Computed values

In₂GaAlSbP₃ (P1) / PBEsol+D3(BJ) (remark: doubtful: it includes the strain energy of another functional's geometry) / energy of mixing ΔE_mix (reference states: In₂GaAlP₄ and In₂GaAlSb₄, both in space group I4̄): 28.32 meV per atom